Calculated properties

Crystal & Space group & Theory & Reflection dip wavelength λ_dip [nm] & Reflectivity at the dip wavelength [%] \\
\hline
V2PtN & P63/mmc & DFT (r2SCAN) & 690 & 60 \\
orthorhombic CaMg2Ag & Cmcm & DFT (r2SCAN) & 580 & 63 \\
tetragonal Ba2RuRhSi2 & P-4m2 & r2SCAN+rVV10 & 580 & 28 \\
trigonal La2Pd3PtSn2 & P3m1 & DFT (r2SCAN) & 540 & 33 \\